## V_O–2H complex near the interface of a-HfO2 on a-In2O3, d_int = 0.6 Å (in a-In2O3, from interface #1)
HSE results
remark: one site in one model; one charge is only metastable; the passivant doesn't stay bonded at the defect; includes a wider rearrangement of the stack; this method missed its lab check
+4/+3 CTL referenced to the VBM of amorphous In2O3: 4.84 eV
+4/+2 CTL referenced to the VBM of amorphous In2O3: 3.05 eV